Simulation summary

Calculations on the (Al(Zr) + Ta(Zr)) complex in m-zirconium oxide (charge -1, spin 1/2, about C1 symmetry, nucleus: Ta with 7 O at 2.02 to 2.23 Å, part of the defect and with the most spin) with DFT-HSE06 (remark: transition-metal guests' couplings missed their lab check; much of the isotropic part may be the PAW potential's error; the PAW potential made test molecules' isotropic parts too large; the orbital term is left out, and may be large; the isotropic part lacks core polarization; in a test radical the isotropic part was over 25% off the all-electron value) yield an isotropic ¹⁸¹Ta hyperfine coupling a of -400 MHz.
With DD-PBE0 on HSE06 geometries, we obtain for Mg on Hf's site next to Ta on Hf's site in monoclinic HfO2 [P21/c] (charge -2, spin 1/2, about C1 symmetry, nucleus: Ta with 7 O at 1.98 to 2.25 Å, part of the defect and with the most spin) (remark: transition-metal guests' couplings missed their lab check; much of the isotropic part may be the PAW potential's error; the PAW potential made test molecules' isotropic parts too large; the orbital term is left out, and may be large; the isotropic part lacks core polarization) an isotropic ¹⁸¹Ta hyperfine coupling a of -525 MHz.